Computed values

monoclinic Ba₃In₂As₃P [Cm, monoclinic] by SG4 (remark: doubtful: it includes the strain energy of another functional's geometry) -> alloy formation enthalpy from the C2/m parent compounds Ba₃In₂As₄ and Ba₃In₂P₄ 12.83 meV per atom